DFT results

- W/o-Hf0.5Zr0.5O2/W stack in short circuit ((001)-oriented Pca2_1 film, (110)-oriented metal), 8 cation planes thick, ordered alloy, bcc W strained to fit the film, abrupt single-domain model, polarization counted from cubic fluorite, with Ti in place of all the outermost cations at its top interface, polarized away from the top interface: RPBE on r²SCAN+rVV10 geometries (remark: not checked against measurements) ΔΦBn (top interface, vs. stoichiometric interface) 0.18 eV
- Mo/o-Hf0.5Zr0.5O2/Mo stack in short circuit ((001)-oriented Pca2_1 film, (110)-oriented metal), 8 cation planes thick, ordered alloy, bcc Mo strained to fit the film, single domain, polarization counted from cubic fluorite, with Si in place of all the outermost cations at its top interface, polarized toward the top interface: r²SCAN+rVV10 (remark: not checked against measurements; an interface reacted) ΔΦBn (top interface, vs. stoichiometric interface) -0.55 eV